First-principles data

We ran r2SCAN with HSE06's shift on amorphous Hf27Ta27Zr24Si22 oxide (remark: a learned potential made the glass) and found that its computed Tauc bandgap Eg is 5.01 eV and its refractive index (633 nm) is 1.997.

We ran r2SCAN with HSE06's shift on amorphous zirconium hafnium oxynitride (Zr0.91Hf0.09O0.8N0.8) (remark: a learned potential made the glass) and found that its computed Tauc bandgap Eg is 3.06 eV and its refractive index (633 nm) is 2.584.

We ran r2SCAN with HSE06's shift on amorphous Hf59Y35Si6 oxide (remark: a learned potential made the glass) and found that its computed Tauc bandgap Eg is 5.54 eV and its refractive index (633 nm) is 2.023.

When amorphous Hf0.67Ta0.21Si0.12Ox is calculated with r2SCAN with HSE06's shift (remark: a learned potential made the glass), the computed Tauc bandgap Eg is 5.14 eV and the refractive index (633 nm) is 2.021.

We ran r2SCAN with HSE06's shift on amorphous Al0.38Ba0.33Si0.15Ca0.14Ox (remark: a learned potential made the glass) and found that its computed Tauc bandgap Eg is 5.39 eV and its refractive index (633 nm) is 1.712.

When amorphous Zr0.35La0.24Y0.21Hf0.2Ox is calculated with r2SCAN with HSE06's shift (remark: a learned potential made the glass), the computed Tauc bandgap Eg is 5.35 eV and the refractive index (633 nm) is 2.100.

We ran r2SCAN with HSE06's shift on amorphous Ge0.64Si0.21Ti0.09Bi0.06Ox (remark: a learned potential made the glass) and found that its computed Tauc bandgap Eg is 5.05 eV and its refractive index (633 nm) is 1.658.

When amorphous aluminum yttrium strontium oxynitride (Al0.54Y0.32Sr0.14O1.187N0.162) is calculated with r2SCAN with HSE06's shift (remark: a learned potential made the glass), the computed Tauc bandgap Eg is 4.62 eV and the refractive index (633 nm) is 1.855.